* PmBi2PuO8 (C2/m): r2SCAN electron effective mass 27.00 electron masses